Simulation summary

When the (102) surface of Hf4RuCu [P4/mmm] is calculated with DFT (r2SCAN), the workfunction is 4.10 eV.
When a (10-10)-oriented hexagonal MgN2Nb surface [No. 194] is calculated with DFT (r2SCAN), the workfunction is 3.59 eV.
When a (112)-oriented orthorhombic C4CoLu3 surface [No. 71] is calculated with DFT (r2SCAN), the workfunction is 3.06 eV.
We ran DFT (r2SCAN) on a (110)-oriented tetragonal Ag9Ga2Sr surface [No. 141] and found that its workfunction is 3.72 eV.
When a (211)-oriented tetragonal AlHf2 surface [No. 140] is calculated with DFT (r2SCAN), the workfunction is 4.18 eV.
We ran r2SCAN+rVV10 on a (100)-oriented monoclinic Bi2Pd2Sr surface [No. 11] and found that its workfunction is 3.97 eV.
We ran DFT (r2SCAN) on the (0001) surface of LaCu5Sn [P63/mmc] and found that its workfunction is 2.96 eV.
We ran DFT (r2SCAN) on the (001) surface of Li2TmPd2 [I4/mmm] and found that its workfunction is 2.70 eV.
We ran DFT (r2SCAN) on a (112)-oriented orthorhombic AlNi2Y2 surface [No. 71] (non-spin-polarized) and found that its workfunction is 3.54 eV.
We ran DFT (r2SCAN) on a (110)-oriented L12 GeNi3 surface [No. 221] and found that its workfunction is 4.69 eV.
We ran r2SCAN+rVV10 on the (01-15) surface of Ge3Te4 [R-3m] and found that its workfunction is 4.65 eV.
When a (111)-oriented cubic PdRe3 surface [No. 221] is calculated with DFT (r2SCAN), the workfunction is 5.37 eV.